DFT results

Task: estimate the r2SCAN result for MgBiS2Br (C2/m).
Answer: computed band gap 2.64 eV

Q: What does HSE06 give for RuPt5 (Cmmm)?
A: The E_form is 0.03 eV per atom.

Task: estimate the PBEsol result for LiSrSb (P-6m2) (remark: doubtful).
Answer: εs 19.7

Task: estimate the vdW-DF-C09 result for NaOsF6 (R-3m).
Answer: magnetic moment 0.38 μB/atom